Simulation summary

Q: What does r2SCAN+rVV10 give for a neutral O vacancy (V_O) (2-fold site) in K2SrCr2O8 (space group #166) (52-atom cell) (remark: doubtful: differences from other cells or methods may come from unequal k-meshes, smearings or other settings)?
A: The largest spin moment on one atom is 1.345 μB.

Q: What does hybrid DFT (HSE06) give for Fe2InGa3Se8 (space group #5)?
A: The largest spin moment on one atom is 3.484 μB.

Task: estimate the WC result for Mg2MnGaN4 (space group #31).
Answer: largest spin moment on one atom 1.661 μB

Task: estimate the HISS result for the (11-20) surface plane of CoOsF6 (space group #148) (7.8 Å film).
Answer: largest spin moment on one atom 2.724 μB

Task: estimate the DFT (r2SCAN) result for Re incorporated on the W sublattice (Re_W) in ZnWO4 (space group #13) (1 in 4) (remark: doubtful: differences from other cells or methods may come from unequal k-meshes, smearings or other settings).
Answer: largest spin moment on one atom 0.446 μB

Q: What does DFT (PBEsol) give for huntite-type NdAl3B4O12?
A: The largest spin moment on one atom is 2.888 μB.

Task: estimate the HSE06+D3(BJ) result for WVS3Se (space group #44).
Answer: largest spin moment on one atom 1.168 μB

Q: What does SOGGA11 give for orthorhombic CuGeO3 (remark: not the ground state)?
A: The largest spin moment on one atom is 0.000 μB.